First-principles data

At the DFT-HSE06 level, SnCd₂Se₂S₂ (space group No. 42) (remark: doubtful: it includes the strain energy of another functional's geometry) shows a ΔE_mix vs. I-42m Cd₂SnSe₄ and I-42m Cd₂SnS₄ of 1.403 meV atom⁻¹.
According to DFT-HSE06, SnCd₂Se₃S (space group No. 8) (remark: doubtful: it includes the strain energy of another functional's geometry) has a ΔE_mix vs. I-42m Cd₂SnSe₄ and I-42m Cd₂SnS₄ of 1.588 meV atom⁻¹.